Simulation summary

HgCd5S4Te2 (space group R3); HISS; elastic Debye temperature: 196.2 K
tetragonal K2SCl4I2 (space group I4/m); PBEsol; energy of formation: -0.97 eV/atom
triclinic KHBrI (space group P1); PBEsol (remark: doubtful); volume: 37.2 Å³/atom
tetragonal NiPt5Fe2 (space group I4/mmm); PBEsol; net moment: 1.12 μB/atom